Computed values

Compound  Space group  System  Functional  Remark  Volume [Å³/atom]
Al3B4N7  R3m  at 5 GPa  GGA-PBEsol  -  7.7
Mg2Zn5STe6  #160  -  r²SCAN  -  28.6
SrPt3Cu2  #191  -  TM  -  17.1
VFeCoIn  #216  -  SevenNet-l3i5 (machine-learned potential)  not the ground state  13.6